{"compound": "CaMnSi", "space_group": "P4/nmm", "method": "r2SCAN meta-GGA", "Curie Weiss temperature [K]": -1870}